First-principles data

Calculations on NaCaYF₆ (space group #143) with GGA-PBEsol yield a bulk modulus K of 85 GPa.
With MACE-MPA-0+D3(BJ) (machine-learned potential), we obtain for C₆N₆O₃ (space group #176) a bulk modulus K of 16 GPa.
With GGA-PBEsol, we obtain for MgZn₂Al₃ (space group #65) a bulk modulus K of 73 GPa.
Calculations on BaY₂S₃ (space group #164) with SevenNet-l3i5 (machine-learned potential) yield a bulk modulus K of 70 GPa.
With PET-OMAD-S (machine-learned potential), we obtain for Sc₄Te₅Se (space group #5) a bulk modulus K of 52 GPa.
With GGA-PBEsol, we obtain for Ni₂PdPt₃Sb₆ (space group #148) a bulk modulus K of 132 GPa.
Calculations on InGa2Al3As4BiSb (space group Cm) with MACE-MPA-0 (machine-learned potential) yield a bulk modulus K of 52 GPa.
Calculations on Sr₄Au₄InAg₃ (space group #1) with r²SCAN yield a bulk modulus K of 55 GPa.
With rVV10, we obtain for ZrHf₂S₂Se₄ (space group #156) a bulk modulus K of 37 GPa.
With GGA-PBEsol, we obtain for Ge₄P₅N₃ (space group #146) a bulk modulus K of 91 GPa.
With GGA-PBEsol, we obtain for SrCaMgN₆C₆O₆ (space group #146) a bulk modulus K of 71 GPa.
Calculations on Sc₄GaC₂Sb (space group #187) with GGA-PBEsol yield a bulk modulus K of 100 GPa.
Calculations on LaAuN (space group #129) with optPBE-vdW yield a bulk modulus K of 107 GPa.
With PET-MAD-S 1.6 (machine-learned potential), we obtain for Ga₂B₂P₃Sb (space group #160) a bulk modulus K of 102 GPa.
With r²SCAN, we obtain for PtCd₅ (space group #65) a bulk modulus K of 85 GPa.
Calculations on HfZr₂S₃Se₃ (space group #156) with HSE06+D3(BJ) yield a bulk modulus K of 45 GPa.